Computed values

- polar orthorhombic Hf0.5Zr0.5O2 whose cation sites are 12.5% Gd and 6.25% Ti, with 3.12% of the O sites vacant to compensate, stress-free, one quasi-random Hf13Zr13Gd4Ti2O62 cell: HSE (remark: the polar phase is strongly distorted) ⟨ε^S⟩, static relative permittivity 24.8, ε11^S (static, a = long axis) 21.3, strain-clamped static dielectric constant εbb 25.7, clamped static relative permittivity along the polar axis c 27.3
- Ba3Hf2O7 (Ruddlesden-Popper), (001) film at 0% biaxial strain, space group I4/mmm, the ideal Ruddlesden-Popper cell's axes a ≤ b, single domain at 0 K and fixed strain: LDA (remark: not checked against measurements) average static dielectric constant 34.0, static dielectric constant perpendicular to the film 22.4, εa(0) 39.8, b-axis static dielectric constant 39.8, zero-frequency relative permittivity for E ∥ c 22.4
- Hf0.5Zr0.5O2 (polar orthorhombic Pca2₁) doped with Y on 12.5% of the cation sublattice and charge-balanced by vacancies on 3.12% of O sites, (111) film at +2% biaxial strain, one quasi-random Hf14Zr14Y4O62 cell: r²SCAN (remark: not checked against measurements; the polar phase is strongly distorted; linear only in small fields) ⟨ε^S⟩, static relative permittivity 32.5, out-of-plane static dielectric constant at fixed strain 30.6, ε11^S (static, a = long axis) 23.8, strain-clamped static dielectric constant εbb 30.7, clamped static relative permittivity along the polar axis c 43.1
- yttrium and tantalum co-doped tetragonal-phase ZrO2 (P42/nmc), at 6.25% and 6.25% of cation sites, respectively, clamped to the polar phase's (001) plane at 0% biaxial strain, in its own lowest orientation, one quasi-random Zr28Y2Ta2O64 cell: r2SCAN+rVV10 (remark: this method missed its lab check) ⟨ε^S⟩, static relative permittivity 57.7, static relative permittivity perpendicular to the film plane, strain held fixed, 4-fold axis lying in the plane 86.5, minimum principal static dielectric constant (clamped, constant strain) 19.6, middle eigenvalue of the static dielectric tensor at fixed strain 66.8, largest principal low-frequency dielectric constant, clamped (fixed strain) 86.7